Calculated properties

1. PbHgNpCl6 in P-31c, 237Np Mössbauer spectrum: r²SCAN+rVV10 Np isomer shift relative to NpAl2 -3 mm/s
2. NpI3Cl in Cmcm, 237Np Mössbauer spectrum: r²SCAN+rVV10 Np isomer shift relative to NpAl2 1 mm/s
3. CNaNpO5 in No. 31, 237Np Mössbauer effect: r2SCAN Np isomer shift relative to NpAl2 -18 mm/s
4. NpO6Rb2Sr2 in No. 12, 237Np Mössbauer effect: r2SCAN Np isomer shift relative to NpAl2 -60 mm/s